crystal	space group	functional	magnetization M [μB per atom]
La₂Se₃	Pnma	HSE06	0.00
TaAg₃Te₃Se	Cmc2₁	r2SCAN	0.00